DFT results

crystal	space group	system	functional	theoretical Eg (direct) [eV]
AsF5	I4/m	at 1.5 GPa	HSE06@PBE	6.223